First-principles data

We ran SevenNet-l3i5 (machine-learned potential) on RhCo$_{7}$ (P$\bar{6}$m2) and found that its formation energy is 0.0 eV/atom.

When Gd$_{2}$Rh$_{3}$Al (R$\bar{3}$m) is calculated with DFT-PBEsol, the formation energy is -0.9 eV/atom.

When Cs2KVI6 (Fm-3m, #225) is calculated with MACE-MPA-0 (machine-learned potential), the formation energy is -1.2 eV/atom.

We ran DFT-r2SCAN on Cu4InGaAl2S8 (Amm2) and found that its formation energy is -0.8 eV/atom.

We ran SG4 on Pb2Cd3SeTe4 (I4mm) (remark: doubtful: it includes the strain energy of another functional's geometry) and found that its formation energy is -0.3 eV/atom.

We ran DFT-r2SCAN on Ba$_{3}$Cu$_{4}$Sb$_{4}$ (C2/m) and found that its formation energy is -0.7 eV/atom.

When Nb$_{3}$WPt$_{8}$ (Immm) is calculated with DFT-r2SCAN, the formation energy is -0.6 eV/atom.

When carbon dioxide (P4$_{2}$/mnm) (P41212 starting geometry) is calculated with MACE-MPA-0+D3(BJ) (machine-learned potential) (remark: doubtful: it relaxed to a cell whose proportions differ from the given one's by over 8%), the formation energy is -1.5 eV/atom.

We ran DFT-r2SCAN on ordered MnIn$_{0.5}$Al$_{0.5}$ (P4/mmm) (remark: doubtful: the cells may differ in a second way, such as a distortion that only some of them made, so their differences needn't come from the stated change) and found that its formation energy is -0.1 eV/atom.

We ran DFT-PBEsol on Mn7Al2O6 (C2/m) and found that its formation energy is -1.1 eV/atom.

We ran optB88-vdW on LaTlS$_{2}$ (R$\bar{3}$m) and found that its formation energy is -1.7 eV/atom.

When Sc$_{4}$PbTe$_{3}$ (Pm$\bar{3}$m) is calculated with DFT-PBEsol, the formation energy is -1.0 eV/atom.